In3Al3NP5 (P3m1) (at 1.5 GPa) was studied in PET-OMat-S (machine-learned potential), where its minimum optical phonon frequency ω_min at the Γ point (imaginary modes negative) equals 36.59 cm-1. Li3H3I2ClBr3 (Cm) was studied in DFT-PBEsol, where its Voigt–Reuss–Hill shear modulus equals 4.85 GPa, its Young's modulus (Voigt–Reuss–Hill average) equals 12.76 GPa, its highest Gamma-point phonon wavenumber of the calculated cell equals 2383 cm-1, its LiHClBr–LiHIBr mixing energy (Cm endmembers as reference) equals 3.759 meV/atom, its polycrystalline Poisson's ratio ν (Hill average) equals 0.314 and its longitudinal acoustic velocity (polycrystalline average) equals 2.393 km/s. Within r²SCAN+rVV10, RuAlCl6 (R-3m) (ε_[0001] = -1%, uniaxial) (remark: not the ground state) is found to have a cell volume per atom of 30.0 Å³ per atom. ordered ZnSn0.5Si0.5N2 (I-4) was studied in DFT-r2SCAN, where its calculated bandgap energy equals 1.84 eV.